Formula & Symmetry & Case & Functional & Surface energy per unit area [J/m^2] \\
\hline
Ge$_{2}$BiSbTe$_{5}$(010) surface & No. 8 & slab thickness = 12.1 Å & SevenNet-l3i5 (machine-learned potential) & 0.06 \\